Computed values

compound	system	functional	remark	vertical level above valence band of 4H-SiC (charge 0 to -1) [eV]	relaxation energy after the vertical transition (charge 0 to -1) [eV]	vertical level above valence band of 4H-SiC (charge -1 to 0) [eV]	relaxation energy after the vertical transition (charge -1 to 0) [eV]	mass-weighted displacement ΔQ between the charge states (0/-1) [amu^½ Å]
C at an interstitial site near the interface between (0001)-oriented 4H-SiC and its Al2O3 overlayer	3.6 Å into the 4H-SiC from interface 2, the C face, (000-1), of 4H-SiC against Al2O3, bonded to 1 C + 3 Si at charge +2, bonded to 1 C + 3 Si at charge -2	HSE06	one site in one model; not converged with the cell's size; this method missed its lab check	2.52	0.59	1.29	0.64	2.0